{"formula": "NaCsPH", "sg": "P3m1", "xc": "HSE06", "E_form [eV atom⁻¹]": -0.37}
{"formula": "Zn5Cd3Hg2Se2Te8", "sg": "Pm", "xc": "PBEsol", "E_form [eV atom⁻¹]": -0.36}
{"formula": "AlRhFeHf", "sg": "F-43m", "xc": "PBEsol", "E_form [eV atom⁻¹]": -0.73}
{"formula": "Pt2Ca", "sg": "P63/mmc", "xc": "SevenNet-l3i5 (machine-learned potential)", "E_form [eV atom⁻¹]": -0.90}
{"formula": "MgMnRhPt", "sg": "F-43m", "xc": "LDA", "remark": "doubtful: it includes the strain energy of another functional's geometry", "E_form [eV atom⁻¹]": -0.33}
{"formula": "InRu2Ta", "sg": "Fm-3m", "xc": "PBEsol", "E_form [eV atom⁻¹]": -0.32}
{"formula": "Cu2Ag3", "sg": "R-3m", "xc": "r²SCAN", "E_form [eV atom⁻¹]": 0.10}
{"formula": "Pt3Pd3Ge8", "sg": "P2/m", "xc": "MACE-MPA-0 (machine-learned potential)", "E_form [eV atom⁻¹]": -0.35}
{"formula": "NbTa4Hf2C7", "sg": "I4mm", "xc": "LDA", "remark": "doubtful: it includes the strain energy of another functional's geometry", "E_form [eV atom⁻¹]": -0.77}
{"formula": "ZnNi2ScY", "sg": "Imm2", "xc": "PBEsol", "E_form [eV atom⁻¹]": -0.47}
{"formula": "La2Y2PtCu3", "sg": "Pmm2", "xc": "HSE06", "E_form [eV atom⁻¹]": -0.50}
{"formula": "In2AlCo3Ir3Hf3", "sg": "Imm2", "xc": "r2SCAN+rVV10", "remark": "doubtful: it includes the strain energy of another functional's geometry", "E_form [eV atom⁻¹]": -0.67}
{"formula": "ordered Cd0.375Zn0.625Se0.5Te0.5", "sg": "R3m", "xc": "MACE-MPA-0+D3(BJ) (machine-learned potential)", "E_form [eV atom⁻¹]": -0.46}
{"formula": "SnTi3O", "sg": "Cmcm", "xc": "PBEsol", "E_form [eV atom⁻¹]": -1.33}
{"formula": "TaAlSe2S2", "sg": "P-1", "xc": "HSE06+D3(BJ)", "remark": "doubtful: it includes the strain energy of another functional's geometry", "E_form [eV atom⁻¹]": -0.96}
{"formula": "InTi3", "sg": "Pm-3m", "xc": "r²SCAN", "E_form [eV atom⁻¹]": -0.17}
{"formula": "Pd6MnNiS8", "sg": "P2/m", "xc": "PBEsol", "E_form [eV atom⁻¹]": -0.43}
{"formula": "K2Sn3Te5", "sg": "C2/m", "xc": "PET-MAD-S 1.6+D3(BJ) (machine-learned potential)", "E_form [eV atom⁻¹]": -0.60}
{"formula": "In6PAs5", "sg": "Cm", "xc": "PBEsol", "E_form [eV atom⁻¹]": -0.19}
{"formula": "TaNiTe2", "sg": "Pmna", "xc": "r2SCAN+rVV10", "E_form [eV atom⁻¹]": -0.41}
{"formula": "HgRbCsTe", "sg": "P4222", "xc": "PBEsol", "E_form [eV atom⁻¹]": -0.73}
{"formula": "SnNiSb", "sg": "R-3m", "xc": "HSE06", "remark": "doubtful: it includes the strain energy of another functional's geometry", "E_form [eV atom⁻¹]": -0.12}
{"formula": "GaGe2Sb", "sg": "I-42d", "xc": "LDA", "remark": "doubtful: it includes the strain energy of another functional's geometry", "E_form [eV atom⁻¹]": 0.04}
{"formula": "YInI6", "sg": "C2", "xc": "PET-OMAD-S+D3(BJ) (machine-learned potential)", "E_form [eV atom⁻¹]": -1.31}